Calculated properties

1. monoclinic In₂Sc₂Y₄SN₇ (space group No. 8), near configuration: r2SCAN+rVV10 (remark: doubtful) pair interaction energy E_int (negative values indicate attraction) -0.604 eV
2. In8O11N (space group P1), far pair: r2SCAN+rVV10 (remark: doubtful: it includes the strain energy of another functional's geometry) pair interaction energy E_int (negative values indicate attraction) 0.192 eV